Relaxed structures from a DFT study of the aqueous cleavage of the Zr-O bond of ZrF3-OSi(OH)3 (a cluster model of a silicate of Zr) by water; 3 further explicit waters, hydrolysis

They can include metastable forms and fragments. Learned potentials proposed many of the starting structures.

The reactants' complex (3 F, 11 H, 8 O, 1 Si and 1 Zr atoms, singlet), relaxed in B3LYP-D4 in a continuum of water:
24
pbc="F F F"
O 0.849 0.644 -2.296
Si 0.852 1.644 -0.969
O 0.982 3.214 -1.423
O 2.2 1.416 -0.07
O -0.501 1.295 -0.182
Zr -1.963 0.649 1.042
F -3.067 -0.522 2.244
F -3.501 1.228 -0.061
F -2.02 2.2 2.272
O -1.847 -1.279 -0.143
O -0.266 -0.216 2.283
O 0.456 -1.882 -1.305
O 1.832 -1.134 0.941
H 1.57 0.739 -2.938
H 0.291 3.59 -1.988
H 2.256 0.531 0.357
H -1.002 -1.561 -0.602
H -2.263 -2.08 0.211
H 2.473 -1.725 1.365
H 0.542 -0.596 1.83
H 0.513 -2.647 -1.898
H 0.633 -1.081 -1.854
H 1.465 -1.618 0.164
H -0.483 -0.808 3.02

The products' complex (3 F, 11 H, 8 O, 1 Si and 1 Zr atoms, singlet), relaxed in B3LYP-D4 in a continuum of water:
24
pbc="F F F"
O 2.893 -0.572 0.965
Si 2.848 0.189 -0.466
O 2.342 -0.743 -1.708
O 4.344 0.66 -0.915
O 1.822 1.476 -0.255
Zr -1.087 -1.358 0.854
F -2.293 -0.806 2.339
F -1.736 -3.225 0.843
F -0.065 -1.602 -0.884
O -2.771 1.78 -0.964
O 0.587 -1.473 1.962
O -0.713 0.846 0.552
O -2.877 -0.89 -0.526
H 2.042 -0.917 1.36
H 1.451 -1.135 -1.574
H 4.86 1.223 -0.32
H -3.428 2.376 -0.569
H -2.618 2.117 -1.861
H 0.611 -1.348 2.923
H 1.714 2.093 -0.998
H -1.369 1.346 0.008
H 0.193 1.129 0.269
H -3.001 0.064 -0.767
H -3.749 -1.23 -0.268
